DFT results

compound  symmetry  functional  theoretical density [g/cc]  cohesion energy [eV atom⁻¹]  total DOS at the Fermi energy [per eV per atom]
LuNiSi2  Cmcm  r2SCAN  7.81  5.39  0.32